compound, space group, case, functional, result
BiSbSe₃, Pnma, "(100) face, d_slab = 5.8 Å", r2SCAN, calculated smallest direct gap 1.510 eV
HfTiN2, P4/mmm, -, PBE, lattice constant a 3.127 Å; lattice constant c 4.404 Å
Al₄MgZnO₈, F4̄3m, -, r²SCAN+D3(BJ), electron effective mass 0.37 m_e
akimotoite (magnesium metasilicate), -, "(0001) face, d_slab = 13.7 Å", TPSS, ionization potential 5.10 eV
SrCaO2, P-6m2, "(11-20) surface, 3.4 Å film", PBE+D3(BJ), ionization potential 1.74 eV
CdInAlO₄, R3m, -, MACE-MPA-0 (machine-learned potential), bulk modulus 144 GPa
ordered Cd₀.₂₅Zn₀.₇₅O, P3m1, "Ga on the Zn site (Ga_Zn) (site 3 of 3), +0.75% equibiaxial strain parallel to (0001), Ga doping level 8.33%", PBEsol, lattice constant a 3.318 Å; lattice constant c 10.91 Å; mean distance from the doped site to its 4 nearest neighbours 1.901 Å; change in volume per atom 0.585 %
ordered Zr₀.₂₅Ti₀.₇₅Si₂, Amm2, "neutral Ti vacancy (V_Ti) (site 2 of 2), 36-atom supercell, elemental reference states", r2SCAN, formation energy 2.93 eV